Computed values

SevenNet-0 (machine-learned potential) run on PbCdSn2Se4 (space group Pmmm), +3.38% shear strain between [100] and [010] finished: lowest optical phonon frequency at Γ (imaginary shown as negative) = -57.89 1/cm
GGA-PBEsol run on Ba2TaSnO6 (space group No. 123) finished: lowest optical phonon frequency at Γ (imaginary shown as negative) = -36.32 1/cm
PET-OMat-S+D3(BJ) (machine-learned potential) run on In3Ga2P3Sb2 (space group No. 160), +3% strain applied along the [1-100] axis finished: lowest optical phonon frequency at Γ (imaginary shown as negative) = 21.19 1/cm
r²SCAN run on Ta4NiIr7 (space group No. 12), (001) biaxial strain, ε = -2% finished: lowest optical phonon frequency at Γ (imaginary shown as negative) = 55.46 1/cm
GGA-PBEsol run on NbTa2MoB4 (space group Amm2) finished: lowest optical phonon frequency at Γ (imaginary shown as negative) = 164.2 1/cm, λep = 0.352, conduction-electron mean free path at 300 K = 9.281 nm
BLYP+D3(BJ) run on BiAsSe3 (space group R3m), at 2 GPa finished: lowest optical phonon frequency at Γ (imaginary shown as negative) = 61.06 1/cm
r²SCAN run on SrPt2Hg3 (space group No. 191) finished: lowest optical phonon frequency at Γ (imaginary shown as negative) = 10.22 1/cm
PET-OMAD-S (machine-learned potential) run on Cs3Rb5Se4 (space group Pm), on the lattice of Cs3Rb5Te4 finished: lowest optical phonon frequency at Γ (imaginary shown as negative) = 14.56 1/cm
r²SCAN run on ordered Cd0.75Mg0.25Se (space group No. 121) finished: lowest optical phonon frequency at Γ (imaginary shown as negative) = 47.93 1/cm
GGA-PBEsol run on Ba2SrAg (space group No. 99) finished: lowest optical phonon frequency at Γ (imaginary shown as negative) = 35.59 1/cm, phonon-limited basal-plane resistivity at 300 K = 61.12 μΩ·cm, c-axis resistivity due to electron-phonon scattering at 300 K = 61.92 μΩ·cm, λep = 0.397, conduction-electron mean free path at 300 K = 5.407 nm
r²SCAN run on NiPt5Fe2 (space group No. 139) finished: lowest optical phonon frequency at Γ (imaginary shown as negative) = 58.81 1/cm
HSE run on ordered Zr2.5Ti0.5Sn (space group No. 139) finished: lowest optical phonon frequency at Γ (imaginary shown as negative) = 23.20 1/cm
r²SCAN run on BeCu2GeSe4 (space group No. 121) finished: lowest optical phonon frequency at Γ (imaginary shown as negative) = 76.76 1/cm, Tr(κL)/3 at 300 K = 8.298 W/m·K, lattice thermal conductivity perpendicular to the c axis at 300 K = 8.895 W/m·K, κL,c(300 K) = 7.104 W/m·K, κl,avg (300 K, no isotope scattering) = 8.441 W/m·K
SevenNet-0 (machine-learned potential) run on Pd2B (space group No. 12), lattice parameters set to Ni2B values finished: lowest optical phonon frequency at Γ (imaginary shown as negative) = 131.4 1/cm
r²SCAN run on Zn3Cd2In2S8 (space group No. 22) finished: lowest optical phonon frequency at Γ (imaginary shown as negative) = 41.43 1/cm
GGA-PBEsol run on Sr2CuGe (space group No. 38) finished: lowest optical phonon frequency at Γ (imaginary shown as negative) = 68.56 1/cm, λep = 0.343, conduction-electron mean free path at 300 K = 5.436 nm
GGA-PBEsol run on ordered Sr0.2Ca0.8O (space group No. 12), (001) biaxial strain, ε = +0.8% finished: lowest optical phonon frequency at Γ (imaginary shown as negative) = 128.2 1/cm, orientationally averaged electronic relative permittivity εr,∞ = 3.861, n_avg (long-wavelength limit, mean over directions) = 1.965
GGA-PBEsol run on Ti2AlC (space group No. 166), (11-20) biaxial strain, ε = -1.5% finished: lowest optical phonon frequency at Γ (imaginary shown as negative) = 187.0 1/cm
GGA-PBEsol run on Hf2NbV5S12 (space group No. 1), (001) biaxial strain, ε = +2.4% finished: lowest optical phonon frequency at Γ (imaginary shown as negative) = 62.38 1/cm
r²SCAN run on Nb5Pt (space group No. 65) finished: lowest optical phonon frequency at Γ (imaginary shown as negative) = 89.77 1/cm
GGA-PBEsol run on AuB4 (space group No. 166) finished: lowest optical phonon frequency at Γ (imaginary shown as negative) = 76.23 1/cm
SOGGA run on InGa3P3Sb (space group No. 156), pressurized to 2 GPa finished: lowest optical phonon frequency at Γ (imaginary shown as negative) = 37.07 1/cm
GGA-PBEsol run on Ti4C5 (space group No. 87), lattice parameters set to Ti4O5 values finished: lowest optical phonon frequency at Γ (imaginary shown as negative) = 182.1 1/cm
GGA-PBEsol run on BiSb3O8 (space group C2), +3% biaxial strain in the (001) plane, other dimensions held finished: lowest optical phonon frequency at Γ (imaginary shown as negative) = 45.35 1/cm, orientationally averaged electronic relative permittivity εr,∞ = 5.606, n_avg (long-wavelength limit, mean over directions) = 2.368